DFT results

LaPdZnGe2 (space group I-4m2), (100) surface plane, d_slab = 8.4 Å / PET-OMAD-S (machine-learned potential) / E_surf 1.08 J m-2
AgZnInSe3 (space group Cm), (010) surface plane, d_slab = 8.3 Å / r2SCAN+D3(BJ)-ATM (remark: doubtful: it includes the strain energy of another functional's geometry) / E_surf 0.43 J m-2
Zr5Se4 (space group I4/m), (110) surface, 14.6 Å film / PET-OMat-S (machine-learned potential) / E_surf 0.50 J m-2
Au2Sb (space group P6_3/mmc), (11-20) surface plane, d_slab = 4.2 Å / HSE06 (remark: doubtful: it includes the strain energy of another functional's geometry) / E_surf 0.37 J m-2
Sc3PdAg2 (space group P4/mmm), (110) surface plane, d_slab = 9.4 Å / r2SCAN / E_surf 1.26 J m-2
Ru3CuAl8 (space group Immm), (010) surface plane, d_slab = 8.3 Å / PBEsol / E_surf 1.76 J m-2
Zr2CuZn6 (space group P-3m1), (0001) surface plane, d_slab = 11.0 Å / PET-OMAD-S (machine-learned potential) / E_surf 1.31 J m-2
LaZnNiGe2 (space group I-4m2), (100) surface plane, d_slab = 6.2 Å / r2SCAN+rVV10 / E_surf 1.51 J m-2
MgScZr2 (space group P4mm), (110) surface plane, d_slab = 11.1 Å / HSE06 (remark: doubtful: it includes the strain energy of another functional's geometry) / E_surf 1.39 J m-2
EuHg (space group Pm-3m), (110) surface plane, d_slab = 5.4 Å / PET-OMat-S (machine-learned potential) / E_surf 0.47 J m-2
MgCd2STe2 (space group Cm), (010) surface plane, d_slab = 4.4 Å / PET-MAD-S 1.6 (machine-learned potential) / E_surf 0.28 J m-2
BaHfSe3 (space group Cmcm), (001) surface plane, d_slab = 10.4 Å / PBEsol / E_surf 0.38 J m-2
V2Ru (space group Cmcm), (001) surface plane, d_slab = 4.2 Å / MACE-MPA-0 (machine-learned potential) / E_surf 2.34 J m-2
GaAlNSb (space group Cc), (010) surface plane, d_slab = 3.7 Å / PBEsol / E_surf 0.37 J m-2
CsKPdH4 (space group I-4m2), (100) surface plane, d_slab = 12.1 Å / HSE06 / E_surf 0.13 J m-2
SmAgPb (space group P6_3mc), (10-10) surface plane, d_slab = 4.2 Å / PBEsol / E_surf 0.97 J m-2
Ce2AuP2O (space group C2/m), (110) surface plane, d_slab = 3.9 Å / PBEsol / E_surf 1.07 J m-2
Ba3Au4Cu2 (space group C2/m), (010) surface plane, d_slab = 9.2 Å / HISS (remark: doubtful: it includes the strain energy of another functional's geometry) / E_surf 0.65 J m-2
RhPt2Ni2Al5 (space group P4/mmm), (110) surface plane, d_slab = 4.2 Å / PBEsol / E_surf 1.72 J m-2
Fe3Pt2Pd (space group P4/mmm), (110) surface, 7.6 Å film / HISS (remark: doubtful: it includes the strain energy of another functional's geometry) / E_surf 1.69 J m-2
LiInSe2 (space group R-3m), (11-20) surface plane, d_slab = 11.7 Å / HISS (remark: doubtful: it includes the strain energy of another functional's geometry) / E_surf 0.41 J m-2
La3Co2Ge4 (space group C2/m), (010) surface plane, d_slab = 6.2 Å / SevenNet-0 (machine-learned potential) / E_surf 0.94 J m-2
BaAg5Ga2 (space group Immm), (010) surface, 7.5 Å film / HSE06 (remark: doubtful: it includes the strain energy of another functional's geometry) / E_surf 0.69 J m-2
Co3NiCu3 (space group Imm2), (010) surface, 5.2 Å film / EAM (force field) / E_surf 1.81 J m-2